DFT results

Formula, Space group, Case, Functional, Remark, Result
monoclinic HfO2, P21/c, "Nb on Hf's site next to Sc on Hf's site, in its lowest form at each charge", HSEsol, not checked against measurements, "relaxation volume in charge state 0 -3.6 Å3; strain derivative of the formation energy in charge state 0 under tensile biaxial strain in the (001) plane 78 meV/%; slope of defect formation energy vs. axial tensile strain, uniaxial stress in the [100] direction, q = 0 20 meV/%"
"SiO₂ (amorphous, low density)", -, "one NO molecule, at the bottleneck in one periodic cell, closest contact 3.22 Å between N of the gas and O of the glass, opening centred 3.23 Å from the nearest atom of the undisturbed structure", rev-vdW-DF2 on r²SCAN+rVV10 geometries, "not checked against measurements; the glass is a bond-switching model; the search can miss sites where the gas takes an electron or reacts; the top is approximate, as no saddle converged", "overall permeation barrier along the optimal minimum-energy path (MEP) through the glass, referenced to the isolated gas species -0.18 eV; migration energy Em (deepest site to the peak of the lowest-barrier path across the glass) 0.08 eV"